Calculated properties

transition-state theory on r2SCAN-D4//ωB97M-V with Lindemann falloff run on gas-phase reaction SiH3Cl → SiH2 + HCl (remark: the same calculation in ωB97M-V missed its lab check on main-group rates; the saddle lies below the separated products) finished: log10 of the rate constant in s⁻¹ (300 °C, in 100 Pa of N2) = -16.4
BEEF-vdW + harmonic transition-state theory on rescaled rev-vdW-DF2 geometries and vibrations run on inward migration of Cl at the RuAl(100) surface with Al termination, Cl areal density 1.4 nm⁻², from the energetically preferred site in the top 2.15 Å to that 2.15–4.3 Å below the surface (remark: not checked against measurements; a host atom moved far off its site; the saddle leads to a state with a displaced host atom) finished: log10 of the rate constant in s⁻¹ (200 °C) = -1.8, log10 of the rate constant in s⁻¹ (300 °C) = 0.7, log10 of the rate constant in s⁻¹ (400 °C) = 2.4
transition-state theory on r2SCAN+rVV10 run on non-crystalline SiCN hydrogenated to 39 at.% H (cell formula Si36N22C28H54), reaction Si-H + HBr → Si-Br + H2 of one molecule with one Si-H bond, one site selected for low final-state energy, d(Si–H) = 1.49 Å, attacked Si with 1 H and 3 N neighbors, leaving H with 1 Si (remark: not checked against measurements; the glass is a bond-switching model; other bonds change too; may be several orders of magnitude too high; no tunnelling or back reaction) finished: log10 of the rate constant in s⁻¹ (once the molecule is beside the bond, 25 °C) = 1.7, log10 of the rate per bond in s⁻¹ (in equilibrium with the gas at 1 bar, 25 °C) = -10.2
BEEF-vdW + harmonic transition-state theory on rescaled rev-vdW-DF2 geometries and vibrations run on migration of the F atom from a deeper site toward the Si-terminated (111) surface of CoSi2, 2.0 × 10¹⁴ F atoms/cm², migration from the most favorable site 2.58–5.16 Å deep to the most favorable one no deeper than 2.58 Å (remark: not checked against measurements; the thin clean slab is slightly more stable with its upper planes slid) finished: log10 of the rate constant in s⁻¹ (200 °C) = 8.1, log10 of the rate constant in s⁻¹ (300 °C) = 8.9, log10 of the rate constant in s⁻¹ (400 °C) = 9.5
BEEF-vdW + harmonic transition-state theory on rescaled rev-vdW-DF2 geometries and vibrations run on outward migration of oxygen at Ru(0001), O coverage 1.7 nm⁻², lowest-energy subsurface site (depth ≤ 2.15 Å) → lowest-energy adsorption site finished: log10 of the rate constant in s⁻¹ (200 °C) = 9.4, log10 of the rate constant in s⁻¹ (300 °C) = 10.1, log10 of the rate constant in s⁻¹ (400 °C) = 10.5
transition-state theory on r2SCAN+rVV10 run on non-crystalline HfO2, reaction Hf-O + CH3OH → Hf-OCH3 + H-O of one molecule with one Hf-O bond, one typical reaction site, bond length 2.17 Å, first shell of the attacked Hf: 7 O, of the leaving O: 4 Hf at 101°, 106° and 130° to the bond (remark: not checked against measurements; a learned potential made the glass; other bonds change too; may be several orders of magnitude too high; the search is unsure in glasses with a metal; the attacked bond doesn't fully break; a higher saddle may lie on the way; no tunnelling or back reaction) finished: log10 of the rate constant in s⁻¹ (once the molecule is beside the bond, 25 °C) = -3.1, log10 of the rate per bond in s⁻¹ (in equilibrium with the gas at 1 bar, 25 °C) = -53.6
transition-state theory on r2SCAN+rVV10 run on OSG network (SiCOH) of composition Si30C10O55H30 with a third as many CH3 groups as silicon atoms, reaction Si-O + H2 → Si-H + H-O of one molecule with one Si-O bond, single typical site: bond length 1.61 Å, Si under attack with 4 O neighbors, departing O with 2 Si neighbors and a bond angle of 142° (remark: not checked against measurements; the glass is a bond-switching model; may be several orders of magnitude too high; no tunnelling or back reaction) finished: log10 of the rate constant in s⁻¹ (once the molecule is beside the bond, 25 °C) = -36.7, log10 of the rate per bond in s⁻¹ (in equilibrium with the gas at 1 bar, 25 °C) = -38.6
transition-state theory on r2SCAN-D4//PBE0-D3(BJ) with Lindemann falloff run on the gas-phase reaction CH3NH2 → CH2NH + H2 (remark: the same calculation in ωB97M-V missed its lab check on main-group rates) finished: log10 of the rate constant in s⁻¹ (300 °C, in 100 Pa of N2) = -24.0
BEEF-vdW + harmonic transition-state theory on rescaled rev-vdW-DF2 geometries and vibrations run on migration of the N atom from a deeper site toward the Al-terminated (110) surface of Al3Ta, N coverage 1.4 nm⁻², lowest-energy subsurface site (depth ≤ 2.15 Å) → lowest-energy adsorption site (remark: not checked against measurements; a lower route may have been missed) finished: log10 of the rate constant in s⁻¹ (200 °C) = 4.9, log10 of the rate constant in s⁻¹ (300 °C) = 6.2, log10 of the rate constant in s⁻¹ (400 °C) = 7.2
r2SCAN+rVV10 + harmonic transition-state theory on rescaled rev-vdW-DF2 geometries and vibrations run on N diffusion toward the bulk at the W(110) surface, N areal density 1.8 nm⁻², from the energetically preferred site in the top 2.15 Å to that 2.15–4.3 Å below the surface finished: log10 of the rate constant in s⁻¹ (200 °C) = -7.6, log10 of the rate constant in s⁻¹ (300 °C) = -4.0, log10 of the rate constant in s⁻¹ (400 °C) = -1.5
rev-vdW-DF2 + harmonic transition-state theory run on outward diffusion of O at the Si-terminated MnP-type RhSi(011) surface, axes b < a < c, 1.3 O atoms/nm², from its most stable site 2.15 to 4.3 Å deep to that up to 2.15 Å deep (remark: not checked against measurements; a whole plane shifted sideways, so it may depend on the slab's size) finished: log10 of the rate constant in s⁻¹ (200 °C) = 11.2, log10 of the rate constant in s⁻¹ (300 °C) = 11.5, log10 of the rate constant in s⁻¹ (400 °C) = 11.7
BEEF-vdW + harmonic transition-state theory on rescaled rev-vdW-DF2 geometries and vibrations run on outward migration of hydrogen at Pt(111), the most weakly bound atom of an adsorbed layer of 14.8 H atoms/nm² (7 per cell), with the others left on the surface, from its most stable site up to 2.15 Å deep to that on the surface, no tunneling (remark: not checked against measurements) finished: log10 of the rate constant in s⁻¹ (200 °C) = 10.3, log10 of the rate constant in s⁻¹ (300 °C) = 10.8, log10 of the rate constant in s⁻¹ (400 °C) = 11.1